Computed values

Within transition-state theory on optB88-vdW//r2SCAN+rVV10 (no better than guessing on published processes), the initial uptake of AlCl3 after the inhibitor aniline (100 Pa; a layer with a one-molecule gap in each cell wherever it stays) on clean Ru(0001) compared with amorphous SiO2 with an OH density of 4.1 nm⁻² (under 10 Pa of precursor) (remark: r2SCAN+rVV10 missed its lab check on sticking probabilities; first steps on ideal surfaces, not a film's selectivity; one patch of a glass that a learned potential made; the reference surface relaxed to a lower form; the slab has a lower form; this approach missed its lab check on selectivity; uptake on Ru(0001) may be too high; uptake on SiO2 may be too high) is found to have a log10 of the uptake rate ratio of Ru(0001) to SiO2 at 150 °C of 0.0, a log10 of the uptake rate ratio of Ru(0001) to SiO2 at 250 °C of 0.0 and a log10 of the uptake rate ratio of Ru(0001) to SiO2 at 350 °C of 0.0.